Formula, Symmetry, Method, Average static dielectric constant, Average polar optical phonon (POP) energy [meV], Mean phonon energy [meV]
Ga3AlN4, Cm, r²SCAN, 9.3, 96, 56